Calculated properties

At the r²SCAN level, a Zn atom (bonded to 4 O; 3.64 Å from the defect) at an O vacancy holding one H (charge +1; as H on metal; the missing O was bonded to 2 Ga and 1 Zn; nearest metals Ga at 1.8 Å, Zn at 2.2 Å, Ga at 2.9 Å, Zn at 3.1 Å and Zn at 3.2 Å) in amorphous 1:1:2 indium-gallium-zinc oxide (remark: such values missed their lab check; a learned potential made the glass; includes a lasting rearrangement of the glass; the sign means little, as η is near 1) shows a ⁶⁷Zn quadrupole coupling constant (C_Q) of 9.2 MHz and an electric field gradient asymmetry parameter of 0.92.
At the r²SCAN level, a Zn atom (bonded to 4 O at 1.93 to 1.99 Å) in amorphous In-Ga-Zn oxide (In:Ga:Zn = 2:1:3) (defect-free, quenched sample 4) (remark: such values missed their lab check; a learned potential made the glass) shows a ⁶⁷Zn quadrupole coupling constant (C_Q) of -9.8 MHz and an electric field gradient asymmetry parameter of 0.88.
According to r²SCAN, a Zn atom (bonded to 4 O at 1.94 to 2.06 Å) (the lower in coupling of 2 such) in a-GaZnO (Ga:Zn = 1:5) (melt-quench model no. 3, without defects) (remark: such values missed their lab check; a learned potential made the glass) has a ⁶⁷Zn quadrupole coupling constant (C_Q) of -19.9 MHz and an electric field gradient asymmetry parameter of 0.53.
According to LAK on r2SCAN geometries, a Zn atom (bonded to 5 O; to 6 O without the defect; 3.51 Å from the defect) at an O vacancy holding one H (charge -1; as H on metal; the missing O was bonded to 3 Ga; nearest metals Ga at 1.7 Å, Ga at 1.8 Å, Ga at 2.2 Å, Zn at 2.9 Å and Ga at 3.1 Å) in amorphous Ga-Zn oxide (Ga:Zn = 2:1) (remark: such values missed their lab check; a learned potential made the glass; metals trap two of the electrons) has a ⁶⁷Zn quadrupole coupling constant (C_Q) of 23.4 MHz.
At the r²SCAN level, a Zn atom (bonded to 4 O; 2.52 Å from the defect) at interstitial H (charge -1; as a hydroxyl; nearest metals Zn at 2.5 Å, In at 2.5 Å, Zn at 2.5 Å, In at 2.9 Å and Zn at 3.1 Å) in amorphous In-Zn oxide (In:Zn = 2:1) (remark: such values missed their lab check; a learned potential made the glass; it may ionize in a larger cell; metals trap two of the electrons, and in HSE06 such forms are almost never as stable as charge +1) shows a ⁶⁷Zn quadrupole coupling constant (C_Q) of -27.1 MHz and an electric field gradient asymmetry parameter of 0.67.
At the r²SCAN level, a Zn atom (bonded to 4 O; 3.54 Å from the defect) at an O vacancy (charge 0; the missing O was bonded to 2 In, 1 Ga and 1 Zn; nearest metals Ga at 2.2 Å, Zn at 2.2 Å, In at 2.3 Å, In at 2.6 Å and In at 3.0 Å) in amorphous In-Ga-Zn oxide (In:Ga:Zn = 2:1:1) (remark: such values missed their lab check; a learned potential made the glass; includes a lasting rearrangement of the glass) shows a ⁶⁷Zn quadrupole coupling constant (C_Q) of 18.8 MHz and an electric field gradient asymmetry parameter of 0.46.
According to HSE06 on r2SCAN geometries, a Zn atom (bonded to 4 O; 3.71 Å from the defect) at interstitial H (charge -1; as a hydroxyl; nearest metals In at 2.6 Å, In at 2.7 Å, In at 2.7 Å, In at 3.0 Å and In at 3.1 Å) in a-InZnO (In:Zn = 5:1) (remark: such values missed their lab check; a learned potential made the glass; it may ionize in a larger cell; metals trap two of the electrons, and in HSE06 such forms are almost never as stable as charge +1; includes a lasting rearrangement of the glass) has a ⁶⁷Zn quadrupole coupling constant (C_Q) of -14.9 MHz.
According to r²SCAN, a Zn atom (bonded to 4 O; 3.81 Å from the defect) at an O vacancy (charge 0; the missing O was bonded to 1 Ga and 3 Zn; nearest metals Zn at 1.4 Å, Ga at 1.7 Å, Zn at 1.9 Å, Zn at 2.4 Å and Zn at 3.4 Å) in a-GaZnO (Ga:Zn = 1:2) (remark: such values missed their lab check; a learned potential made the glass) has a ⁶⁷Zn quadrupole coupling constant (C_Q) of -11.4 MHz and an electric field gradient asymmetry parameter of 0.33.
According to r²SCAN, a Zn atom (bonded to 4 O; 3.97 Å from the defect) at an O vacancy (charge 0; the missing O was bonded to 4 In; nearest metals In at 1.8 Å, In at 1.9 Å, In at 1.9 Å, In at 3.6 Å and In at 3.7 Å) in amorphous 5:1:3 indium-gallium-zinc oxide (remark: such values missed their lab check; a learned potential made the glass) has a ⁶⁷Zn quadrupole coupling constant (C_Q) of 15.3 MHz and an electric field gradient asymmetry parameter of 0.29.
According to HSE06 on r2SCAN geometries, a Zn atom (bonded to 4 O at 1.90 to 2.15 Å) in amorphous 1:3:6 indium-gallium-zinc oxide (melt-quench model no. 5, without defects) (remark: such values missed their lab check; a learned potential made the glass) has a ⁶⁷Zn quadrupole coupling constant (C_Q) of 27.2 MHz.
According to r²SCAN, a Zn atom (with a share of the trapped electrons; neighbours O at 1.90, 1.96 and 2.00 Å; nearest metal Ga at 2.53 Å; 1.83 Å from the defect) at an O vacancy with one H 2.1 Å away (charge -1; as H on metal; the missing O was bonded to 1 Ga and 3 Zn; the metals nearest to the vacant site are Ga at 1.7 Å, Zn at 1.8 Å, Zn at 2.0 Å, Zn at 2.6 Å and Zn at 2.7 Å) in InGaZnO<sub>4</sub> quenched into the amorphous state at 270 K ps⁻¹ (remark: such values missed their lab check; a learned potential made the glass; it may ionize in a larger cell; metals trap two of the electrons, and in HSE06 such forms are almost never as stable as charge +1; includes a lasting rearrangement of the glass) has a ⁶⁷Zn quadrupole coupling constant (C_Q) of 22.1 MHz and an electric field gradient asymmetry parameter of 0.74.
According to r²SCAN, a Zn atom (bonded to 4 O at 1.95 to 1.99 Å) in amorphous In-Zn oxide (In:Zn = 1:2) (defect-free, quenched sample 4) (remark: such values missed their lab check; a learned potential made the glass) has a ⁶⁷Zn quadrupole coupling constant (C_Q) of 7.9 MHz and an electric field gradient asymmetry parameter of 0.44.